Computed values

## Ag4AsF [R-3m], at 2.5 GPa
DFT-PBEsol results
density of states within about 0.2 eV of the Fermi level: 0.177 states/eV per atom

## Hf2WTi2C5 [R3m], +2.25% uniaxial strain along [1-100], other dimensions held
DFT-PBE results
density of states within about 0.2 eV of the Fermi level: 0.241 states/eV per atom
energy relative to the unstrained cell: 8.833 meV/atom
uniaxial stress, positive in tension: 11.10 GPa